revTPSS run on Pb4CdTe5 (space group I4/mmm) finished: optical absorption threshold at 10 per micron = 1.267 eV, optical reflectance for 589 nm light = 64.11 %, optical constant n at 589 nm = 5.206, optical constant k at λ = 589 nm = 4.418, optical constant n at 193 nm = 1.353, optical constant k at λ = 193 nm = 1.898
SCAN0 run on SrPbMgH6 (space group P3m1) finished: optical absorption threshold at 10 per micron = 4.476 eV, optical reflectance for 589 nm light = 17.11 %, optical constant n at 589 nm = 2.411, optical constant k at λ = 589 nm = 0.000, optical constant n at 193 nm = 2.035, optical constant k at λ = 193 nm = 2.136
B3PW91 run on Ba2CoZnO2S2 (space group P3m1, No. 156), lattice parameters set to Sr2CoZnO2S2 values finished: optical absorption threshold at 10 per micron = 3.605 eV, optical reflectance for 589 nm light = 13.51 %, optical constant n at 589 nm = 2.162, optical constant k at λ = 589 nm = 0.000, optical constant n at 193 nm = 2.665, optical constant k at λ = 193 nm = 0.390
LC-ωPBE run on SiSSe (space group P21/c, No. 14) finished: optical absorption threshold at 10 per micron = 9.136 eV, optical reflectance for 589 nm light = 9.202 %, optical constant n at 589 nm = 1.871, optical constant k at λ = 589 nm = 0.000, optical constant n at 193 nm = 2.071, optical constant k at λ = 193 nm = 0.000
GW (G0W0 from r2SCAN) run on coesite (SiO2), (100) in-plane biaxial strain of +2% finished: optical absorption threshold at 10 per micron = 10.52 eV, optical reflectance for 589 nm light = 4.006 %, optical constant n at 589 nm = 1.500, optical constant k at λ = 589 nm = 0.000, optical constant n at 193 nm = 1.573, optical constant k at λ = 193 nm = 0.000 [experiment: unstrained SiO2 (coesite, C2/c): refractive index = 1.595 (at 589 nm, mean index, natural mineral)]
PBEsol run on Cd3Ga3Si2SbO14 (space group P321, No. 150) finished: optical absorption threshold at 10 per micron = 3.771 eV, optical reflectance for 589 nm light = 12.18 %, optical constant n at 589 nm = 2.072, optical constant k at λ = 589 nm = 0.001, optical constant n at 193 nm = 2.189, optical constant k at λ = 193 nm = 0.498
HSE06 run on TlSe-type InTe, +2.4% strain applied along the [001] axis finished: optical absorption threshold at 10 per micron = 1.910 eV, optical reflectance for 589 nm light = 39.09 %, optical constant n at 589 nm = 4.258, optical constant k at λ = 589 nm = 0.563, optical constant n at 193 nm = 1.101, optical constant k at λ = 193 nm = 2.196
r2SCAN run on Pb2Zn2SeTe3 (space group P-4m2, No. 115), under 1.5 GPa finished: optical absorption threshold at 10 per micron = 1.599 eV, optical reflectance for 589 nm light = 37.47 %, optical constant n at 589 nm = 3.881, optical constant k at λ = 589 nm = 1.000, optical constant n at 193 nm = 1.319, optical constant k at λ = 193 nm = 1.762